Mg1 Po1 (#216)
functional: r2SCAN+rVV10
volumetric mass density: 5.35 g/cm³
energy above the convex hull of competing phases: -372 meV per atom
E_coh per atom: 2.87 eV per atom
measured: Mg1 Po1 (NiAs type, P63/mmc): density = 6.7 g/cm³ (calculated from lattice parameters)

Ag1 In8 La2 (#123), interstitial H
functional: revTPSS
remark: in a cell of 22 atoms
H binding energy (one added atom): -0.38 eV
relaxation volume Ω_rel of an interstitial hydrogen atom: -0.1 Å3

chalcopyrite CaGeN2
functional: DFT (r2SCAN)
elastic shear modulus: 55 GPa
modulus of elasticity: 143 GPa

Be2 Co1 Ir1 (#225), (210) surface
functional: DFT (r2SCAN)
vacuum work function: 4.61 eV